Simulation summary

## reaction Ir(acac)3* → Ir(CH₃C(O)CC(CH₃)O)(acac)2* + H* on Ir(111) precovered with 3.7 CO per nm², 1.61 nm² cell, acac: acetylacetonate
rev-vdW-DF2 results
breaking C-H bond distance at the TS: 1.53 angstrom
absolute value of the transition-state imaginary frequency, frozen slab: 812 cm⁻¹
Bader charge on the adsorbate in the transition state (net): -0.34 e
E_ZPE(TS) − E_ZPE(IS): -0.14 eV